Calculated properties

amorphous ternary oxide containing indium and gallium in a mole ratio of 1 to 2, Ga atom (bonded to 5 O at 1.90 to 2.18 Å) (the higher in coupling of 2 such), defect-free quenched configuration #4 | HSE06 on r²SCAN geometries (remark: such values missed their lab check; a learned potential made the glass) | NQCC C_Q for Ga-71 -11.2 MHz
amorphous In-Ga-Zn oxide (In:Ga:Zn = 3:2:1), Ga atom (bonded to 5 O; 3.37 Å from the defect) at interstitial H (charge -1; as H on metal; nearest metals In at 1.8 Å, In at 2.2 Å, Zn at 2.8 Å, In at 3.2 Å and Ga at 3.4 Å) | r²SCAN (remark: such values missed their lab check; a learned potential made the glass; usually not the lowest form at this charge) | NQCC C_Q for Ga-71 22.9 MHz | EFG asymmetry parameter η 0.79
In-Ga-Zn oxide (amorphous, 2:1:3 metal atomic ratio), Ga atom (bonded to 4 O at 1.80 to 1.90 Å), defect-free quenched configuration #5 | r²SCAN (remark: such values missed their lab check; a learned potential made the glass) | NQCC C_Q for Ga-71 18.9 MHz | EFG asymmetry parameter η 0.56
In-Ga-Zn oxide (amorphous, 1:4:1 metal atomic ratio), Ga atom (neighbours O at 1.81, 1.83 and 1.91 Å; H at 1.58 Å; nearest metal Ga at 3.02 Å; 1.58 Å from the defect) at an O vacancy holding one H (charge -1; as H on metal; the missing O was bonded to 1 In, 2 Ga and 1 Zn; nearest metals Ga at 1.7 Å, Zn at 2.1 Å, In at 2.3 Å, Ga at 2.6 Å and Ga at 3.4 Å) | HSE06 on r²SCAN geometries (remark: such values missed their lab check; a learned potential made the glass; metals trap two of the electrons, and in HSE06 such forms are almost never as stable as charge +1; includes a lasting rearrangement of the glass) | NQCC C_Q for Ga-71 14.1 MHz | EFG asymmetry parameter η 0.75
In-Ga-Zn oxide (amorphous, 2:3:1 metal atomic ratio), Ga atom (bonded to 4 O; 3.22 Å from the defect) at interstitial H (charge +1; as a hydroxyl; nearest metals Ga at 2.5 Å, In at 2.6 Å, In at 2.8 Å, In at 2.8 Å and In at 3.1 Å) | LAK on r²SCAN geometries (remark: such values missed their lab check; a learned potential made the glass) | NQCC C_Q for Ga-71 14.9 MHz
amorphous ternary oxide containing gallium and zinc in a mole ratio of 1 to 1, Ga atom (bonded to 4 O; 3.36 Å from the defect) at an O vacancy (charge +2; the missing O was bonded to 2 Ga and 1 Zn; nearest metals Ga at 1.7 Å, Ga at 2.0 Å, Zn at 2.3 Å, Ga at 2.6 Å and Ga at 2.7 Å) | HSE06 on r²SCAN geometries (remark: such values missed their lab check; a learned potential made the glass) | NQCC C_Q for Ga-71 -25.6 MHz
amorphous In-Ga oxide (In:Ga = 2:1), Ga atom (bonded to 5 O; 3.07 Å from the defect) at an O vacancy (charge 0; the missing O was bonded to 2 In and 1 Ga; nearest metals Ga at 1.6 Å, In at 1.9 Å, In at 2.6 Å, Ga at 3.1 Å and In at 3.6 Å) | r²SCAN (remark: such values missed their lab check; a learned potential made the glass) | NQCC C_Q for Ga-71 -11.7 MHz | EFG asymmetry parameter η 0.78
In-Ga-Zn oxide (amorphous, 2:1:2 metal atomic ratio), Ga atom (bonded to 4 O at 1.81 to 1.92 Å), defect-free quenched configuration #5 | r²SCAN (remark: such values missed their lab check; a learned potential made the glass; the sign means little, as η is near 1) | NQCC C_Q for Ga-71 19.0 MHz | EFG asymmetry parameter η 0.90